Computed values

With LDA, we obtain for vacancy-compensated Ga-doped Pca2₁ ZrO2, Ga on 6.25% of cation sites and vacancies on 1.56% of O sites (ε_biax = +1%, (001) film, one Zr30Ga2O63 SQS, monodomain, axes: 1 long, 3 along P (P = 0 in fluorite)) (remark: not checked against measurements) a piezoelectric modulus e33 of -1.69 C/m2, a piezoelectric modulus e31 of -0.99 C/m2, a piezoelectric modulus e32 of -1.76 C/m2, a piezoelectric modulus e15 of -0.21 C/m2 and a piezoelectric modulus e24 of 1.01 C/m2.
Calculations on wurtzite ZnO alloyed with Mg at 8.33% of the cation sites (fully relaxed, single Zn44Mg4O48 SQS, single domain) with HSE06 (remark: not checked against measurements) yield a piezoelectric modulus e33 of 1.20 C/m2, a piezoelectric modulus e31 of -0.57 C/m2, a piezoelectric modulus e15 of -0.44 C/m2 and an effective e31 of a clamped film of -1.15 C/m2.
Calculations on polar orthorhombic (Pca21) HfO2 with Ti on 6.25% of the cation sites ((111) film at +2% biaxial strain, one quasi-random Hf30Ti2O64 cell, single domain, axis 1 the long one and 3 along the polarization as counted from fluorite) with PBEsol (remark: not checked against measurements) yield a piezoelectric modulus e33 of -1.81 C/m2, a piezoelectric modulus e31 of -3.44 C/m2, a piezoelectric modulus e32 of -2.14 C/m2, a piezoelectric modulus e15 of -0.69 C/m2 and a piezoelectric modulus e24 of 0.58 C/m2.
Calculations on wurtzite AlN co-doped with Sr (8.33% of cation sites) and Sn (8.33% of cation sites) (fully relaxed, single Al40Sr4Sn4N48 SQS, single domain) with PBEsol (remark: not checked against measurements) yield a piezoelectric modulus e33 of 1.39 C/m2, a piezoelectric modulus e31 of -0.57 C/m2, a piezoelectric modulus e15 of -0.43 C/m2 and an effective e31 of a clamped film of -1.07 C/m2.
With LDA, we obtain for orthorhombic Pca2_1 HfO2 with Y and Sc on 6.25% and 6.25% of the cation sites and compensating V_O on 3.12% of the O sites (zero stress, single Hf28Y2Sc2O62 SQS, single domain, axis 1 ∥ long axis, axis 3 ∥ P (fluorite reference)) (remark: not checked against measurements) a piezoelectric modulus e33 of -1.13 C/m2, a piezoelectric modulus e31 of -0.57 C/m2, a piezoelectric modulus e32 of -1.15 C/m2, a piezoelectric modulus e15 of 0.04 C/m2 and a piezoelectric modulus e24 of 0.69 C/m2.
With r2SCAN, we obtain for polar orthorhombic (Pca21) HfO2 with Ce on 12.5% of the cation sites (stress-free, one quasi-random Hf28Ce4O64 cell, single domain, axis 1 the long one and 3 along the polarization as counted from fluorite) (remark: not checked against measurements) a piezoelectric modulus e33 of -1.42 C/m2, a piezoelectric modulus e31 of -1.77 C/m2, a piezoelectric modulus e32 of -1.39 C/m2, a piezoelectric modulus e15 of -0.24 C/m2 and a piezoelectric modulus e24 of 0.62 C/m2.
Calculations on Al0.67Sc0.33N (wurtzite), Si content 12.5% of cation sites, compensating cation vacancies 4.17% of cation sites (fully relaxed, single Al24Sc16Si6N48 SQS, single domain) with LDA (remark: not checked against measurements) yield a piezoelectric modulus e33 of 2.41 C/m2, a piezoelectric modulus e31 of -0.55 C/m2, a piezoelectric modulus e15 of -0.30 C/m2 and an effective e31 of a clamped film of -2.00 C/m2.
With r²SCAN+rVV10, we obtain for wurtzite ZnO with Mg on 25% of the cation sites, with the dopants filling adjacent basal planes in turn (stress-free, Zn36Mg12O48 cell, single domain) (remark: not checked against measurements) a piezoelectric modulus e33 of 1.43 C/m2, a piezoelectric modulus e31 of -0.64 C/m2, a piezoelectric modulus e15 of -0.50 C/m2 and an effective e31 of a clamped film of -1.42 C/m2.
Calculations on w-Al0.75Sc0.25N with 2.08% As on the anion sublattice (fully relaxed, single Al36Sc12N47As SQS, single domain) with r²SCAN+rVV10 (remark: not checked against measurements) yield a piezoelectric modulus e33 of 2.16 C/m2, a piezoelectric modulus e31 of -0.68 C/m2, a piezoelectric modulus e15 of -0.25 C/m2 and an effective e31 of a clamped film of -1.74 C/m2.
Calculations on polar orthorhombic (Pca21) ZrO2 with Ce on 6.25% of the cation sites ((111) film at 0% biaxial strain, one quasi-random Zr30Ce2O64 cell, single domain, axis 1 the long one and 3 along the polarization as counted from fluorite) with r2SCAN (remark: not checked against measurements) yield a piezoelectric modulus e33 of -1.52 C/m2, a piezoelectric modulus e31 of -1.90 C/m2, a piezoelectric modulus e32 of -1.88 C/m2, a piezoelectric modulus e15 of -0.26 C/m2 and a piezoelectric modulus e24 of 0.74 C/m2.
Calculations on vacancy-compensated Ba-doped Pca2₁ Hf0.5Zr0.5O2, Ba on 6.25% of cation sites and vacancies on 3.12% of O sites (zero stress, single Hf15Zr15Ba2O62 SQS, single domain, axis 1 ∥ long axis, axis 3 ∥ P (fluorite reference)) with HSE06 (remark: not checked against measurements) yield a piezoelectric modulus e33 of -1.40 C/m2, a piezoelectric modulus e31 of -1.89 C/m2, a piezoelectric modulus e32 of -2.04 C/m2, a piezoelectric modulus e15 of -0.52 C/m2 and a piezoelectric modulus e24 of 0.38 C/m2.
Calculations on ZrO2:Ti (Pca2₁, Ti on 6.25% of cation sites) (ε_biax = +1%, (001) film, one Zr30Ti2O64 SQS, monodomain, axes: 1 long, 3 along P (P = 0 in fluorite)) with PBEsol (remark: not checked against measurements) yield a piezoelectric modulus e33 of -2.15 C/m2, a piezoelectric modulus e31 of -3.05 C/m2, a piezoelectric modulus e32 of -2.39 C/m2, a piezoelectric modulus e15 of -0.56 C/m2 and a piezoelectric modulus e24 of 0.66 C/m2.
Calculations on wurtzite GaN with Lu on 33.3% of the cation sites ((0001) film at +1% biaxial strain, one quasi-random Ga32Lu16N48 cell, single domain) with r²SCAN+rVV10 (remark: not checked against measurements) yield a piezoelectric modulus e33 of 2.05 C/m2, a piezoelectric modulus e31 of -0.56 C/m2, a piezoelectric modulus e15 of -0.23 C/m2 and an effective e31 of a clamped film of -1.72 C/m2.
Calculations on vacancy-compensated La-doped Pca2₁ HfO2, La on 12.5% of cation sites and vacancies on 3.12% of O sites (ε_biax = -2%, (001) film, one Hf28La4O62 SQS, monodomain, axes: 1 long, 3 along P (P = 0 in fluorite)) with r²SCAN+rVV10 (remark: not checked against measurements; the polar phase is strongly distorted) yield a piezoelectric modulus e33 of 0.11 C/m2, a piezoelectric modulus e31 of 0.49 C/m2, a piezoelectric modulus e32 of -0.96 C/m2, a piezoelectric modulus e15 of 0.52 C/m2 and a piezoelectric modulus e24 of 1.04 C/m2.
With PBEsol, we obtain for vacancy-compensated Nd-doped Pca2₁ HfO2, Nd on 6.25% of cation sites and vacancies on 1.56% of O sites (ε_biax = -2%, (001) film, one Hf30Nd2O63 SQS, monodomain, axes: 1 long, 3 along P (P = 0 in fluorite)) (remark: not checked against measurements) a piezoelectric modulus e33 of -0.95 C/m2, a piezoelectric modulus e31 of -0.83 C/m2, a piezoelectric modulus e32 of -1.51 C/m2, a piezoelectric modulus e15 of -0.02 C/m2 and a piezoelectric modulus e24 of 0.79 C/m2.
Calculations on wurtzite AlN with Y on 8.33% of the cation sites, with the dopants confined to every second basal plane (stress-free, Al44Y4N48 cell, single domain) with HSE06 (remark: not checked against measurements) yield a piezoelectric modulus e33 of 1.63 C/m2, a piezoelectric modulus e31 of -0.63 C/m2, a piezoelectric modulus e15 of -0.36 C/m2 and an effective e31 of a clamped film of -1.18 C/m2.
Calculations on wurtzite AlN with Si on 4.17% of the cation sites and C on 4.17% of the anion sites (stress-free, one quasi-random Al46Si2C2N46 cell, single domain) with HSE06 (remark: not checked against measurements) yield a piezoelectric modulus e33 of 1.54 C/m2, a piezoelectric modulus e31 of -0.60 C/m2, a piezoelectric modulus e15 of -0.31 C/m2 and an effective e31 of a clamped film of -1.04 C/m2.
Calculations on wurtzite Al0.75Sc0.25N with Ti on 12.5% of the cation sites and compensating vacancies on 4.17% of the cation sites (stress-free, one quasi-random Al28Sc12Ti6N48 cell, single domain) with PBEsol (remark: not checked against measurements; functionals disagree widely) yield a piezoelectric modulus e33 of 4.34 C/m2.
With r2SCAN, we obtain for polar orthorhombic ZrO2 (space group Pca2_1) with 3.12% of the cations replaced by Ta and 1.56% of the anions replaced by N (zero stress, single Zr31TaO63N SQS, single domain, axis 1 ∥ long axis, axis 3 ∥ P (fluorite reference)) (remark: not checked against measurements) a piezoelectric modulus e33 of -1.47 C/m2, a piezoelectric modulus e31 of -2.12 C/m2, a piezoelectric modulus e32 of -1.97 C/m2, a piezoelectric modulus e15 of -0.35 C/m2 and a piezoelectric modulus e24 of 0.76 C/m2.
With r²SCAN+rVV10, we obtain for wurtzite ZnO co-doped with Li (4.17% of cation sites) and Y (4.17% of cation sites) (fully relaxed, single Zn44Li2Y2O48 SQS, single domain) (remark: not checked against measurements) a piezoelectric modulus e33 of 1.59 C/m2, a piezoelectric modulus e31 of -0.71 C/m2, a piezoelectric modulus e15 of -0.52 C/m2 and an effective e31 of a clamped film of -1.66 C/m2.
Calculations on polar orthorhombic (Pca21) ZrO2 with La on 6.25% of the cation sites, Ce on 3.12% of the cation sites and compensating vacancies on 1.56% of the O sites (stress-free, one quasi-random Zr29La2CeO63 cell, single domain, axis 1 the long one and 3 along the polarization as counted from fluorite) with HSE06 (remark: not checked against measurements) yield a piezoelectric modulus e33 of -1.37 C/m2, a piezoelectric modulus e31 of -1.68 C/m2, a piezoelectric modulus e32 of -1.64 C/m2, a piezoelectric modulus e15 of -0.31 C/m2 and a piezoelectric modulus e24 of 0.62 C/m2.
With LDA, we obtain for vacancy-compensated Y-doped Pca2₁ Hf0.5Zr0.5O2, Y on 6.25% of cation sites and vacancies on 1.56% of O sites (ε_biax = +3%, (111) film, one Hf15Zr15Y2O63 SQS, monodomain, axes: 1 long, 3 along P (P = 0 in fluorite)) (remark: not checked against measurements) a piezoelectric modulus e33 of -1.63 C/m2, a piezoelectric modulus e31 of -2.16 C/m2, a piezoelectric modulus e32 of -2.10 C/m2, a piezoelectric modulus e15 of -0.27 C/m2 and a piezoelectric modulus e24 of 0.88 C/m2.
With PBEsol, we obtain for wurtzite AlN co-doped with Ca (25% of cation sites) and Si (25% of cation sites) (fully relaxed, single Al24Ca12Si12N48 SQS, single domain) (remark: not checked against measurements; functionals disagree widely) a piezoelectric modulus e33 of 1.34 C/m2.
Calculations on vacancy-compensated K-doped Pca2₁ ZrO2, K on 6.25% of cation sites and vacancies on 4.69% of O sites (zero stress, single Zr30K2O61 SQS, single domain, axis 1 ∥ long axis, axis 3 ∥ P (fluorite reference)) with r²SCAN+rVV10 (remark: not checked against measurements; a more distorted form of the stress-free polar phase is lower) yield a piezoelectric modulus e33 of -1.28 C/m2, a piezoelectric modulus e31 of -1.25 C/m2, a piezoelectric modulus e32 of -1.88 C/m2, a piezoelectric modulus e15 of -0.20 C/m2 and a piezoelectric modulus e24 of 0.50 C/m2.
Calculations on wurtzite GaN alloyed with Dy at 33.3% of the cation sites (fully relaxed, single Ga32Dy16N48 SQS, single domain) with r2SCAN (remark: not checked against measurements) yield a piezoelectric modulus e33 of 1.63 C/m2, a piezoelectric modulus e31 of -0.61 C/m2, a piezoelectric modulus e15 of -0.32 C/m2 and an effective e31 of a clamped film of -1.46 C/m2.
With r2SCAN, we obtain for wurtzite GaN co-doped with Be (16.7% of cation sites) and Ti (16.7% of cation sites) (fully relaxed, single Ga32Be8Ti8N48 SQS, single domain) (remark: not checked against measurements) a piezoelectric modulus e33 of 1.11 C/m2, a piezoelectric modulus e31 of -0.25 C/m2, a piezoelectric modulus e15 of -0.10 C/m2 and an effective e31 of a clamped film of -0.64 C/m2.
Calculations on vacancy-compensated Gd-doped Pca2₁ ZrO2, Gd on 12.5% of cation sites and vacancies on 3.12% of O sites (zero stress, single Zr28Gd4O62 SQS, single domain, axis 1 ∥ long axis, axis 3 ∥ P (fluorite reference)) with LDA (remark: not checked against measurements; a more distorted form of the stress-free polar phase is lower) yield a piezoelectric modulus e33 of -0.87 C/m2, a piezoelectric modulus e31 of 2.53 C/m2, a piezoelectric modulus e32 of -0.90 C/m2, a piezoelectric modulus e15 of 0.20 C/m2 and a piezoelectric modulus e24 of 1.01 C/m2.
Calculations on vacancy-compensated Be-doped Pca2₁ Hf0.5Zr0.5O2, Be on 3.12% of cation sites and vacancies on 1.56% of O sites (zero stress, single Zr16Hf15BeO63 SQS, single domain, axis 1 ∥ long axis, axis 3 ∥ P (fluorite reference)) with PBEsol (remark: not checked against measurements) yield a piezoelectric modulus e33 of -1.31 C/m2, a piezoelectric modulus e31 of -1.34 C/m2, a piezoelectric modulus e32 of -1.49 C/m2, a piezoelectric modulus e15 of -0.20 C/m2 and a piezoelectric modulus e24 of 0.71 C/m2.
Calculations on wurtzite Al0.75Sc0.25N alloyed with Y at 4.17% of the cation sites (fully relaxed, single Al34Sc12Y2N48 SQS, single domain) with r2SCAN (remark: not checked against measurements) yield a piezoelectric modulus e33 of 2.17 C/m2, a piezoelectric modulus e31 of -0.70 C/m2, a piezoelectric modulus e15 of -0.28 C/m2 and an effective e31 of a clamped film of -1.82 C/m2.
Calculations on wurtzite GaN alloyed with Y at 33.3% of the cation sites ((0001) growth plane, -1% biaxial strain, one quasi-random Ga32Y16N48 simulation cell, free of domain walls) with PBEsol (remark: not checked against measurements) yield a piezoelectric modulus e33 of 1.63 C/m2, a piezoelectric modulus e31 of -0.71 C/m2, a piezoelectric modulus e15 of -0.44 C/m2 and an effective e31 of a clamped film of -1.61 C/m2.
Calculations on wurtzite Ga0.75Sc0.25N:O with 12.5% anion-site substitution and 4.17% of cation sites vacant for charge compensation (fully relaxed, single Ga34Sc12N42O6 SQS, single domain) with LDA (remark: not checked against measurements) yield a piezoelectric modulus e33 of 1.56 C/m2, a piezoelectric modulus e31 of -0.43 C/m2, a piezoelectric modulus e15 of -0.26 C/m2 and an effective e31 of a clamped film of -1.14 C/m2.
Calculations on ZrO2:Sn (Pca2₁, Sn on 6.25% of cation sites) (zero stress, single Zr30Sn2O64 SQS, single domain, axis 1 ∥ long axis, axis 3 ∥ P (fluorite reference)) with HSE06 (remark: not checked against measurements) yield a piezoelectric modulus e33 of -1.89 C/m2, a piezoelectric modulus e31 of -2.93 C/m2, a piezoelectric modulus e32 of -2.13 C/m2, a piezoelectric modulus e15 of -0.45 C/m2 and a piezoelectric modulus e24 of 0.55 C/m2.